Crystal, Symmetry, System, Theory, Remark, Result
BaCaZn, P4/nmm, "(101) surface, 11.1 Å film", r²SCAN+SOC, doubtful: it includes the strain energy of another functional's geometry, surface energy 0.58 J/m²
MoSSe3W, Pm, "two-dimensional structure, N = 2 layers", HSE06@PBE, -, calculated smallest direct gap 1.657 eV
Mg4Bi3, I-43d, "neutral C interstitial, 28-atom cell, Bi-rich", GGA-PBEsol, -, defect formation energy 2.53 eV
Nb15Ti, Pm-3m, "neutral Nb vacancy (VNb) (site 1 of 4), 32 atoms per supercell", r²SCAN, -, density of states within about 0.4 eV of the Fermi level 1.255 states/eV per atom
BaGa2Pd5, Immm, -, GGA-PBEsol, -, elastic Debye temperature 272.8 K
Fe2MnNi3, Amm2, -, PBEsol+DMFT, -, largest lasting moment of a d shell in the paramagnet 2.587 μB; largest instantaneous moment of a d shell 3.068 μB
Hf2Se4TaTe2, P3m1, "S substituting for Te (STe) (next to 3 Hf), substitution level 1/8", MS1, -, density of states within about 0.4 eV of the Fermi level 0.302 states/eV per atom
AlSc2Y, P4mm, "(110) slab, t_film = 11.7 Å", BEEF-vdW, -, work function 3.33 eV